First-principles data

Crystal; Space group; Case; Functional; Result
Mg4PtCuGe2; P-6m2; -; PBEsol; E_form -0.3 eV per atom
Ag4Pt2InAl; #187; -; PET-OMAD-S (machine-learned potential); "G_VRH 27.30 GPa; polycrystalline Young's modulus (Hill) 76.25 GPa; elastic modulus C11 183.0 GPa; elastic modulus C12 131.7 GPa; elastic modulus C13 75.06 GPa; elastic modulus C33 184.5 GPa"
Sr2ZnSbBi; #36; -; r²SCAN; average volume per atom 33 Å³/atom
InSbSe3; #36; uniaxial strain ∥ [100]: -1.5%; MACE-MPA-0+D3(BJ) (machine-learned potential); softest optical mode frequency at q = 0 (negative if unstable) 25.09 cm⁻¹